Calculated properties

Q: What does TASK give for a Si vacancy near the SiO2/4H-SiC(11-20) interface (in 4H-SiC, 2.3 Å from interface 1, site coordinated by 4 C) (remark: one site in one model; the defect moves or rebonds away from this site; its rebonding leaves an atom further out short of a bond; the same calculation in HSE06 missed its lab check)?
A: The E(+2/+1) − E_V in terms of the 4H-SiC valence band edge is 0.84 eV.